DFT results

* WMo2S2Se2Te2 (P3m1), -3% biaxial strain in the (0001) plane, other dimensions held: r2SCAN+D3(BJ) (remark: doubtful: the gap is so narrow that the bands may be crossed or inverted) calculated band gap 0.0 eV
* NaLaTa2O6 (Fm-3m, #225): HSEsol calculated band gap 0.0 eV